Calculations on Ag<sub>3</sub>In<sub>4</sub>Bi in Pm with r²SCAN (remark: doubtful: it includes the strain energy of another functional's geometry) yield an E<sub>form</sub> of 0.04 eV per atom. With MACE-MPA-0 (machine-learned potential), we obtain for AuInO2 in P4/mmm (remark: doubtful: it includes the strain energy of another functional's geometry) an E<sub>form</sub> of -0.33 eV per atom. Calculations on PrMnB<sub>4</sub> in Pbam with GGA-PBE yield an E<sub>form</sub> of -0.47 eV per atom. Calculations on Sr<sub>2</sub>HfSnO<sub>6</sub> in P4/mmm with GGA-PBE yield an E<sub>form</sub> of -2.75 eV per atom. Calculations on Y<sub>4</sub>Ga<sub>3</sub>BN<sub>8</sub> in Pm with PET-OMat-S (machine-learned potential) yield an E<sub>form</sub> of -0.85 eV per atom. Calculations on CsRbSCl<sub>6</sub> in P4/nmm with WC yield an E<sub>form</sub> of -1.30 eV per atom. With PET-OMat-S (machine-learned potential), we obtain for Zn<sub>3</sub>WS<sub>6</sub> in Fm-3m an E<sub>form</sub> of 0.28 eV per atom. Calculations on HfTiSO in P3m1 with GGA-PBE (remark: doubtful: it includes the strain energy of another functional's geometry) yield an E<sub>form</sub> of -1.75 eV per atom. With GGA-PBEsol, we obtain for Ru<sub>2</sub>CoNiPt<sub>4</sub> in R-3m an E<sub>form</sub> of 0.29 eV per atom. With SevenNet-0 (machine-learned potential), we obtain for Li<sub>3</sub>AgAuF<sub>5</sub> in Imm2 (remark: doubtful: it includes the strain energy of another functional's geometry) an E<sub>form</sub> of -2.02 eV per atom. With LDA, we obtain for WMo<sub>3</sub>Co<sub>4</sub> in P-6m2 (remark: doubtful: it includes the strain energy of another functional's geometry) an E<sub>form</sub> of 0.20 eV per atom. With LDA, we obtain for SrAl2ZrO6 in I-42m an E<sub>form</sub> of -3.56 eV per atom. Calculations on PtAu in R-3m with GGA-PBEsol yield an E<sub>form</sub> of 0.03 eV per atom. Calculations on Cd<sub>2</sub>SeTe in P-4m2 with SCAN (remark: doubtful: it includes the strain energy of another functional's geometry) yield an E<sub>form</sub> of -0.57 eV per atom. Calculations on Cr<sub>2</sub>Cu<sub>2</sub>C in P4/mmm with r²SCAN (remark: not the ground state; doubtful: it includes the strain energy of another functional's geometry) yield an E<sub>form</sub> of 0.49 eV per atom. Calculations on VMoN<sub>2</sub> in P-6m2 with PW91 (remark: doubtful: it includes the strain energy of another functional's geometry) yield an E<sub>form</sub> of -1.02 eV per atom. Calculations on Ti4VCN4 in Immm with revPBE (remark: doubtful: it includes the strain energy of another functional's geometry) yield an E<sub>form</sub> of -1.49 eV per atom. With GGA-PBEsol, we obtain for Zr<sub>4</sub>LiAlC<sub>2</sub> in P-6m2 (remark: doubtful: it includes the strain energy of another functional's geometry) an E<sub>form</sub> of -0.55 eV per atom. With r²SCAN, we obtain for InGaAs2 in P3m1 an E<sub>form</sub> of -0.38 eV per atom. Calculations on Pb<sub>2</sub>HfTiO<sub>6</sub> in P4mm (initial structure: P4mm) with GGA-PBE yield an E<sub>form</sub> of -2.46 eV per atom. Calculations on SnZnS<sub>2</sub> in P-6m2 with rVV10 yield an E<sub>form</sub> of -0.56 eV per atom. Calculations on AgCuAsS<sub>3</sub> in Cc with MACE-MPA-0 (machine-learned potential) yield an E<sub>form</sub> of -0.15 eV per atom. Calculations on Hf3TiO8 in Pmmm with rSCAN (remark: doubtful: it includes the strain energy of another functional's geometry) yield an E<sub>form</sub> of -3.55 eV per atom. With SevenNet-l3i5 (machine-learned potential), we obtain for K2SnCl6 in Fm-3m an E<sub>form</sub> of -1.50 eV per atom. Measurements on it find a formation enthalpy of -362.9 kcal/mol, or -1.749 eV/atom (single crystal). With GGA-PBE, we obtain for Hf<sub>2</sub>WSiO<sub>8</sub> in I-4m2 (remark: doubtful: a missing or small moment may come from starting with too little spin, or none) an E<sub>form</sub> of -2.68 eV per atom. With r²SCAN, we obtain for TiNbRu<sub>2</sub> in P4/mmm an E<sub>form</sub> of -0.56 eV per atom. Calculations on KCdI3 in Pm-3m with PET-OMat-S (machine-learned potential) yield an E<sub>form</sub> of -0.97 eV per atom. With PET-OMAD-S (machine-learned potential), we obtain for Al<sub>7</sub>P<sub>2</sub>As<sub>5</sub> in R3m an E<sub>form</sub> of -0.46 eV per atom. With PET-MAD-S 1.6 (machine-learned potential), we obtain for Au<sub>4</sub>Cd in R-3m an E<sub>form</sub> of -0.04 eV per atom. With GGA-PBEsol, we obtain for Zr2V3N5 in R-3m (remark: doubtful: it includes the strain energy of another functional's geometry) an E<sub>form</sub> of -1.37 eV per atom. Calculations on NaInClBr in Amm2 with PET-OMAD-S (machine-learned potential) (remark: doubtful: it includes the strain energy of another functional's geometry) yield an E<sub>form</sub> of -1.18 eV per atom. With SCAN, we obtain for SnMgO<sub>2</sub> in P4mm (remark: doubtful: it includes the strain energy of another functional's geometry) an E<sub>form</sub> of -1.94 eV per atom.